{"compound": "Mo(110), with half a layer of O in threefold hollows (2×1)", "system": "C atom (in C8H10O2Ru; bonded to O and Ru, and to 3 Mo of the surface) of reacted tricarbonyl(2,3-dimethylbutadiene)ruthenium (split into C8H10O2Ru (on Mo and O) and CO (on Mo)), coverage 0.89 per nm²", "method": "PBEsol ΔSCF on r²SCAN+rVV10 geometries", "remark": "not checked against measurements; other products may be lower", "C 1s core-level shift (CLS), vacuum-referenced by adding the adsorbate-free surface's work function, from the C with bonded neighbors O and Ru in gaseous Ru(dmbd)(CO)3 [eV]": -2.64}
{"compound": "amorphous multicomponent oxide with In, Ga and Zn cations in a mole ratio of 3:1:2", "system": "In atom (bonded to 5 O; to 6 O without the defect; 3.79 Å from the defect) at an O vacancy holding two H (charge +2; as one H on metal and a hydroxyl; the missing O was bonded to 1 In, 1 Ga and 2 Zn; nearest metals Zn at 1.7 Å, Ga at 2.0 Å, Zn at 2.1 Å, In at 3.0 Å and Ga at 3.4 Å)", "method": "DFT-r2SCAN", "remark": "not checked against measurements; a learned potential made the glass; includes a lasting rearrangement of the glass; without the cell's charged background, about 0.2 eV higher per unit of positive charge; with the core hole its sign may differ", "initial-state contribution to the In 1s binding energy shift from the average over In atoms in the defect-free film [eV]": 0.46, "defect-induced initial-state shift in the In 1s binding energy of the same atom [eV]": -0.04}
{"compound": "a-InGaZnO4 model prepared by cooling at 270 K/ps", "system": "O atom (bonded to 1 In and 2 Ga; 2.51 Å from the defect) at an O vacancy holding one H (charge -1; as H on metal; the missing O was bonded to 2 In, 1 Ga and 1 Zn; nearest metals Zn at 1.8 Å, In at 1.8 Å, Ga at 1.9 Å, In at 2.7 Å and Ga at 3.3 Å)", "method": "LAK on r²SCAN geometries", "remark": "such values missed their lab check; a learned potential made the glass; it may ionize in a larger cell; metals trap two of the electrons, and in HSE06 such forms are almost never as stable as charge +1; includes a lasting rearrangement of the glass; the sign means little, as η is near 1", "C_Q (e²qQ/h) of ¹⁷O [MHz]": -4.53}
{"compound": "dissociation of adsorbed Al(CH3)3F into adsorbed Al(CH3)3 and F on Rh(111)", "method": "harmonic transition-state theory on r²SCAN+rVV10//rev-vdW-DF2", "remark": "the same calculation in rev-vdW-DF2 missed its lab check on barriers; only an estimate, as no saddle converged; the slab's lower magnetic state isn't used", "log10 of the reverse rate coefficient in s⁻¹ per surface site at 300 °C, for unit coverages of the reacting species": 10.6}